Calculations on C18H14N2 in P21, no. 4 with r2SCAN+rVV10 shifted to the HSE06 gap yield a refractive index at long wavelengths of 1.96, an electronic permittivity of 3.86, a refractive index at 589 nm of 2.10, a birefringence at long wavelengths of 0.622, a birefringence at 589 nm of 0.861 and an onset of direct absorption at 1 per μm of 3.16 eV.
With r2SCAN+rVV10 shifted to the HSE06 gap, we obtain for CsHoS2 in R-3m, no. 166 a refractive index at long wavelengths of 2.17, an electronic permittivity of 4.73, a refractive index at 589 nm of 2.27, a birefringence at long wavelengths of 0.051, a birefringence at 589 nm of 0.064 and a Abbe number of 16.
With r2SCAN+rVV10 shifted to the HSE06 gap, we obtain for TcBr2 in C2/m, no. 12 a refractive index at long wavelengths of 2.35, an electronic permittivity of 5.53, a refractive index at 589 nm of 2.51, a birefringence at long wavelengths of 0.251, a birefringence at 589 nm of 0.329 and an onset of direct absorption at 1 per μm of 2.69 eV.
With r2SCAN shifted to the HSE06 gap, we obtain for GaVO4 in C2/m, no. 12 a refractive index at long wavelengths of 2.22, an electronic permittivity of 4.92, a refractive index at 589 nm of 2.32, a birefringence at long wavelengths of 0.147, a birefringence at 589 nm of 0.170 and a Abbe number of 16.
With r2SCAN+rVV10 shifted to the HSE06 gap, we obtain for K2AgCdBr5 in Cmc21, no. 36 a refractive index at long wavelengths of 1.86, an electronic permittivity of 3.45, a refractive index at 589 nm of 1.90, a birefringence at long wavelengths of 0.002, a birefringence at 589 nm of 0.003 and a Abbe number of 26.
Calculations on KPuO2(NO3)3 in C2/c, no. 15 with r2SCAN shifted to the HSE06 gap yield a refractive index at long wavelengths of 1.70, an electronic permittivity of 2.88, a refractive index at 589 nm of 1.73, a birefringence at long wavelengths of 0.133, a birefringence at 589 nm of 0.152 and a Abbe number of 31.
With r2SCAN+rVV10 shifted to the HSE06 gap, we obtain for CsNaZnBr4 in P21/m, no. 11 a refractive index at long wavelengths of 1.75, an electronic permittivity of 3.06, a refractive index at 589 nm of 1.78, a birefringence at long wavelengths of 0.018, a birefringence at 589 nm of 0.018 and a Abbe number of 34.
Calculations on CaMg14ZnO16 in P4/mmm, no. 123 with r2SCAN shifted to the HSE06 gap yield a refractive index at long wavelengths of 1.72, an electronic permittivity of 2.97, a refractive index at 589 nm of 1.74, a birefringence at long wavelengths of 0.008, a birefringence at 589 nm of 0.008 and a Abbe number of 60.
Calculations on BaLa2PtO5 in P4/mbm with r2SCAN shifted to the HSE06 gap yield a refractive index at long wavelengths of 2.23, an electronic permittivity of 4.96, a refractive index at 589 nm of 2.30, a birefringence at long wavelengths of 0.030, a birefringence at 589 nm of 0.036 and a Abbe number of 24.
With r2SCAN+rVV10 shifted to the HSE06 gap, we obtain for C8H10CuNS in R3, no. 146 a refractive index at long wavelengths of 1.83, an electronic permittivity of 3.36, a refractive index at 589 nm of 1.89, a birefringence at long wavelengths of 0.045, a birefringence at 589 nm of 0.054 and a Abbe number of 20.
Calculations on Al2Np2O5 in P4/mmm, no. 123 with r2SCAN shifted to the HSE06 gap yield a refractive index at long wavelengths of 2.60, an electronic permittivity of 6.78, a refractive index at 589 nm of 3.14, a birefringence at long wavelengths of 0.285, a birefringence at 589 nm of 0.648 and an onset of direct absorption at 1 per μm of 1.98 eV.
With r2SCAN shifted to the HSE06 gap, we obtain for GdInO3 in P63cm a refractive index at long wavelengths of 1.98, an electronic permittivity of 3.91, a refractive index at 589 nm of 2.02, a birefringence at long wavelengths of 0.006, a birefringence at 589 nm of 0.010 and a Abbe number of 29.
Calculations on C21H36O8 in P1 with r2SCAN+rVV10 shifted to the HSE06 gap yield a refractive index at long wavelengths of 1.58, an electronic permittivity of 2.49, a refractive index at 589 nm of 1.59, a birefringence at long wavelengths of 0.071, a birefringence at 589 nm of 0.074 and a Abbe number of 69.
Calculations on RbGdMnSe3 in Cmcm, no. 63 with r2SCAN+rVV10 shifted to the HSE06 gap yield a refractive index at long wavelengths of 2.27, an electronic permittivity of 5.17, a refractive index at 589 nm of 2.42, a birefringence at long wavelengths of 0.183, a birefringence at 589 nm of 0.257 and a Abbe number of 11.
Calculations on Zn2AsBr in I-42d, no. 122 with r2SCAN+rVV10 shifted to the HSE06 gap yield a refractive index at long wavelengths of 2.49, an electronic permittivity of 6.20, a refractive index at 589 nm of 2.72, a birefringence at long wavelengths of 0.069, a birefringence at 589 nm of 0.080 and an onset of direct absorption at 1 per μm of 2.34 eV.
Calculations on C38H18O12S2 in P-1, no. 2 with r2SCAN+rVV10 shifted to the HSE06 gap yield a refractive index at long wavelengths of 2.02, an electronic permittivity of 4.07, a refractive index at 589 nm of 2.19, a birefringence at long wavelengths of 0.657, a birefringence at 589 nm of 0.869 and an onset of direct absorption at 1 per μm of 2.47 eV.
Calculations on C8H13NO6 in P21, no. 4 with r2SCAN+rVV10 shifted to the HSE06 gap yield a refractive index at long wavelengths of 1.63, an electronic permittivity of 2.65, a refractive index at 589 nm of 1.64, a birefringence at long wavelengths of 0.060, a birefringence at 589 nm of 0.067 and a Abbe number of 55.
With r2SCAN shifted to the HSE06 gap, we obtain for Ca2N2At in C2/c, no. 15 a refractive index at long wavelengths of 2.68, an electronic permittivity of 7.17, a birefringence at long wavelengths of 0.834, a birefringence at 589 nm of 0.151, an onset of direct absorption at 1 per μm of 1.13 eV and a computed onset above band gap of 0.22 eV.
Calculations on PbTmInBr6 in P-31c, no. 163 with r2SCAN+rVV10 shifted to the HSE06 gap yield a refractive index at long wavelengths of 2.04, an electronic permittivity of 4.18, a refractive index at 589 nm of 2.14, a birefringence at long wavelengths of 0.049, a birefringence at 589 nm of 0.055 and a Abbe number of 15.
With r2SCAN shifted to the HSE06 gap, we obtain for Cs3Ca(AsO4)2 in C2/m, no. 12 a refractive index at long wavelengths of 1.99, an electronic permittivity of 3.96, a birefringence at long wavelengths of 0.724, a birefringence at 589 nm of 1.264, an onset of direct absorption at 1 per μm of 1.51 eV and a computed onset above band gap of 0.00 eV.
With r2SCAN shifted to the HSE06 gap, we obtain for Ca5Sn2P6 in Pbam a refractive index at long wavelengths of 3.03, an electronic permittivity of 9.17, a refractive index at 589 nm of 3.60, a birefringence at long wavelengths of 0.158, a birefringence at 589 nm of 0.228 and an onset of direct absorption at 1 per μm of 1.46 eV.
With r2SCAN+rVV10 shifted to the HSE06 gap, we obtain for C10H10Br6CuN2 in P-1 a refractive index at long wavelengths of 1.84, an electronic permittivity of 3.39, a refractive index at 589 nm of 1.94, a birefringence at long wavelengths of 0.156, a birefringence at 589 nm of 0.191 and an onset of direct absorption at 1 per μm of 2.34 eV.
Calculations on Na2MgNpS4 in P2/m, no. 10 with r2SCAN shifted to the HSE06 gap yield a refractive index at long wavelengths of 2.20, an electronic permittivity of 4.86, a refractive index at 589 nm of 2.31, a birefringence at long wavelengths of 0.167, a birefringence at 589 nm of 0.207 and an onset of direct absorption at 1 per μm of 2.88 eV.
With r2SCAN shifted to the HSE06 gap, we obtain for Li7NpS6 in R3 a refractive index at long wavelengths of 2.25, an electronic permittivity of 5.07, a refractive index at 589 nm of 2.49, a birefringence at long wavelengths of 0.064, a birefringence at 589 nm of 0.262 and an onset of direct absorption at 1 per μm of 2.02 eV.